Task: estimate the DFT-r2SCAN result for a $\mathrm{Lu_{V}}$ center (site 3 of 3) in V$_{5}$S$_{8}$ in #12 (1 of 10 replaced).
Answer: unit cell dimension a 11.36 Å, length of lattice vector b 6.912 Å, lattice parameter c 8.075 Å, avg. dopant–NN distance (6 neighbors) 2.577 Å and per-atom volume change ΔV/V$_{0}$ 5.861 %

Task: estimate the DFT-r2SCAN result for Sc4InS2 in P21/m.
Answer: unit cell dimension a 3.687 Å, length of lattice vector b 12.63 Å and lattice parameter c 6.457 Å

Q: What does DFT-r2SCAN give for a vanadium dopant on a Ta site (site 1 of 2) in TaNbAsP in #7 (1 of 8 replaced)?
A: The unit cell dimension a is 4.780 Å, the length of lattice vector b is 9.571 Å, the lattice parameter c is 6.255 Å, the avg. dopant–NN distance (6 neighbors) is 2.518 Å and the per-atom volume change ΔV/V$_{0}$ is -0.791 %.

Task: estimate the DFT-r2SCAN result for Pt13Ag3 in Amm2.
Answer: unit cell dimension a 7.967 Å, length of lattice vector b 7.940 Å and lattice parameter c 7.872 Å

Q: What does DFT-r2SCAN give for HfTiNbN$_{3}$ in #156?
A: The unit cell dimension a is 3.113 Å and the lattice parameter c is 7.607 Å.

Task: estimate the DFT-r2SCAN result for La$_{2}$Pt$_{4}$AlGe$_{3}$ in #115.
Answer: unit cell dimension a 4.355 Å and lattice parameter c 10.23 Å

Q: What does DFT-r2SCAN give for a nanosheet of Al$_{2}$S$_{3}$?
A: The unit cell dimension a is 3.595 Å, the length of lattice vector b is 5.875 Å and the thickness d from the bottommost to the topmost atom is 6.790 Å.

Task: estimate the r²SCAN+D3(BJ) result for a $\mathrm{Al_{Nb}}$ center in 2H-NbSe$_{2}$ in #194 (1 of 8 replaced).
Answer: unit cell dimension a 3.466 Å, lattice parameter c 12.93 Å, avg. dopant–NN distance (6 neighbors) 2.602 Å and per-atom volume change ΔV/V$_{0}$ 0.573 %